Simulation summary

r²SCAN+rVV10 on r²SCAN geometries predicts that (10-10) cleavage with As replacing N atoms at the fracture plane in hexagonal AlN in #186 (wurtzite structure, 1.62 As per nm² or 1 per 4 primitive cells of the plane, neutral cell, cut between atomic planes 1.79 Å apart, with Al and N outermost on both sides) (remark: not checked against measurements) has a change in the rigid work of separation per As atom (from the pure crystal's) of -2.25 eV, a peak traction (in rigid separation, estimated at r2SCAN's peak opening) of 42.2 GPa and a relative change in the peak traction (from the pure crystal's, estimated at r2SCAN's peak opening) of -6.9 %.